Simulation summary

crystal	symmetry	case	functional	remark	result
Mg2WRh3	P4/mmm	neutral antisite W on the Mg sublattice, 24-atom simulation cell	optPBE-vdW	-	N(E) within ~0.4 eV of E_F 0.532 states/eV per atom
Pt4SSe6Te	Cm	neutral Pt vacancy (site 3 of 4), 24-atom simulation cell	rVV10	-	N(E) within ~0.4 eV of E_F 0.484 states/eV per atom
Ca3MgPd8	P1	-	MS0	-	N(E) within ~0.4 eV of E_F 0.535 states/eV per atom
Zr4NbC5	R-3m	neutral Zr vacancy (site 1 of 2), 30-atom simulation cell	optB88-vdW	-	N(E) within ~0.4 eV of E_F 0.258 states/eV per atom
D022 tantalum trialuminide	I4/mmm	Be substitutional on Al (site 1 of 2), Be doping level: 3.7%	vdW-DF3-opt2	-	N(E) within ~0.4 eV of E_F 0.208 states/eV per atom
LaMnGe	P4/nmm	neutral Ge vacancy, 24-atom simulation cell	HSE06 hybrid DFT	doubtful: the result may owe much to the strain of another method's geometry	N(E) within ~0.4 eV of E_F 0.439 states/eV per atom; spin polarization near the Fermi level -51.87 %
VWPt6	P-6m2	neutral H interstitial, 24-atom simulation cell	HISS	-	N(E) within ~0.4 eV of E_F 0.300 states/eV per atom
Cr2Ir9Ni	P4/mmm	-	r2SCAN meta-GGA	doubtful	N(E) within ~0.4 eV of E_F 0.818 states/eV per atom; spin polarization near the Fermi level 19.00 %; largest local magnetic moment (spin contribution) 2.348 μB
HfTaSSe3	P3m1	neutral Ta-on-Hf antisite, 24-atom cell	rVV10	-	N(E) within ~0.4 eV of E_F 0.453 states/eV per atom
Zr2Ti3CrN6	P-1	Sc substitutional on Zr, 1 out of 4	DFT (PBEsol)	-	N(E) within ~0.4 eV of E_F 0.392 states/eV per atom; spin polarization near the Fermi level -3.72 %; total spin moment m_s of the cell 3.072 μB; largest local magnetic moment (spin contribution) 1.747 μB
Co3Ni3Cu	R3m	Pd substitutional on Co (next to 9 Co and 3 Ni), Pd doping level: 8.33%	DFT (PBEsol)	-	N(E) within ~0.4 eV of E_F 1.121 states/eV per atom; spin polarization near the Fermi level -60.73 %; total spin moment m_s of the cell 24.98 μB; largest local magnetic moment (spin contribution) 1.702 μB
Co2NiCuAl4	Amm2	-	HISS	-	N(E) within ~0.4 eV of E_F 0.201 states/eV per atom
Fe3SnC	Pm-3m	-	DFT (PBEsol)	-	N(E) within ~0.4 eV of E_F 1.121 states/eV per atom
Ta2CrS5Se	Cm	P substitutional on Se, 1 out of 4	vdW-DF-cx	-	N(E) within ~0.4 eV of E_F 0.459 states/eV per atom; spin polarization near the Fermi level -39.60 %; total spin moment m_s of the cell 8.013 μB; largest local magnetic moment (spin contribution) 1.869 μB
Ti2InGa	P4/mmm	neutral Ti vacancy, 32-atom cell	HISS	-	N(E) within ~0.4 eV of E_F 0.417 states/eV per atom
Ti2FePt2CuAl2	P-4m2	neutral antisite Ti on the Al sublattice, 32-atom simulation cell	r2SCAN meta-GGA	-	N(E) within ~0.4 eV of E_F 0.493 states/eV per atom; spin polarization near the Fermi level 8.26 %; total spin moment m_s of the cell 6.266 μB; largest local magnetic moment (spin contribution) 2.156 μB